* rhombohedral Hf4CrN5 (R-3m, #166): PBEsol+DMFT calculated band gap 0.0 eV
* trigonal Mg6SeS2Te3 (P31m, #157): r²SCAN0 calculated band gap 3.5 eV